Calculated properties

an added Al atom in a-TiSi2O6 (net charge +3, mean of the cells) was studied in PBEsol on r2SCAN geometries (remark: not checked against measurements; a learned potential made the glass), where its barrier to migrate 10 Å from its lowest site equals 2.82 eV. AlBaGe (P-6m2) (crystal structure from r2SCAN) was studied in PBEsol + Boltzmann transport with a constant relaxation time (remark: the same calculation in r2SCAN missed its lab check on Hall coefficients for a constant mean free path; the lattice has imaginary phonons at 295 K in one or more functionals; so anisotropic that a polycrystal's value can lie far from the mean), where its ordinary weak-field Hall coefficient at 295 K (negative if electron-like) (field along a) equals 3.52 ×10⁻¹⁰ m³/C, its ordinary weak-field Hall coefficient at 295 K (negative if electron-like) (field along c) equals -3.06 ×10⁻¹⁰ m³/C and its ordinary weak-field Hall coefficient at 295 K (negative if electron-like) (averaged over directions) equals 1.33 ×10⁻¹⁰ m³/C. Within RPBE on r2SCAN geometries, substitutional Ta on the Ti site in amorphous Ti47N33O20 (averaged over sites) (remark: not checked against measurements; a learned potential made the glass; sites were chosen for an easy hop of the host's atom) is found to have a binding energy to a neighbouring Ti vacancy (positive if they attract) of 0.08 eV, a barrier to hop into a neighbouring Ti vacancy of 1.20 eV and an activation energy of the vacancy hop relative to Ti's own (barrier difference less binding) of 0.17 eV. Within LAK on r2SCAN geometries, an In atom (bonded to 5 O; 3.91 Å from the defect) at an O vacancy (charge 0; the missing O was bonded to 1 In, 1 Ga and 1 Zn; nearest metals Ga at 1.4 Å, Zn at 1.5 Å, In at 2.8 Å, Ga at 3.3 Å and Zn at 3.5 Å) in amorphous multicomponent oxide with In, Ga and Zn cations in a mole ratio of 1:1:4 (remark: such values missed their lab check, which had only other elements; a learned potential made the glass; the sign means little, as η is near 1) is found to have a quadrupole coupling C_Q of ¹¹⁵In of 139 MHz. the gas-phase oxidative addition Mo(CH2CHCH2)Cp(CO) + HCl → MoH(CH2CHCH2)CpCl(CO) was studied in r2SCAN-D4//ωB97X-D3(BJ) (remark: the same calculation in ωB97M-V missed its lab check on transition metals' reaction enthalpies; a species has a lower, rearranged form), where its reaction enthalpy at 298 K equals -138.8 kJ/mol. Ru-vacancy-assisted migration of Ru-site Mo in hcp Ru (path: the lowest for long-range travel) was studied in DFT (r2SCAN) (remark: a rival form or path lies close; the same calculation in PBEsol missed its lab check), where its lowest principal value of the saddle's elastic dipole less the ground state's orientation average (positive if it expands the crystal) equals 1.5 eV, its middle principal value of the saddle's elastic dipole less the ground state's orientation average (positive if it expands the crystal) equals 7.0 eV and its highest principal value of the saddle's elastic dipole less the ground state's orientation average (positive if it expands the crystal) equals 10.3 eV. Within LAK on r2SCAN geometries, a Zn atom (bonded to 4 O; 2.67 Å from the defect) at an O vacancy holding one H (charge +1; as H on metal; the missing O was bonded to 1 In, 1 Ga and 1 Zn; nearest metals Ga at 2.0 Å, In at 2.1 Å, Zn at 2.7 Å, In at 3.1 Å and Ga at 3.4 Å) in amorphous InGaZnO4 cooled from the melt at 270 K/ps (remark: such values missed their lab check; a learned potential made the glass; the sign means little, as η is near 1) is found to have a quadrupole coupling C_Q of ⁶⁷Zn of -27.1 MHz. The reaction Hf* + 4 F* + 3 Zn(C2H5)2(g) → Hf vacancy + HfF(C2H5)3(g) + 3 ZnF(C2H5)(g) at a top Hf atom (originally bonded to already come out onto the surface, 6.3 Å from its site, and has 6 F) on fluorinated monoclinic HfO2(-111) surface at a F coverage of 18.3 nm⁻² (reconstructed surface, 1.31 nm² cell) was studied in rev-vdW-DF2//r2SCAN+rVV10 (remark: r2SCAN+rVV10 missed its lab check on which materials etch; the surface has many rebuilt forms, and lower ones may exist; the surface is metastable, as it has a lower form), where its overall reaction energy per atom removed equals 5.73 eV.